Computed values

glassy Si2N2O, one Ne atom, transition state at the bottleneck of one cell, in a ring of 6 Si, 5 N and 1 O atoms, centered 1.92 Å from the nearest atom of the unperturbed glass, shortest contact Ne–O 2.19 Å / r2SCAN+rVV10 (remark: a learned potential made the glass) / Bader charge of Ne -0.06 e / largest displacement of an atom of the glass 0.29 Å / strain energy of the glass 0.33 eV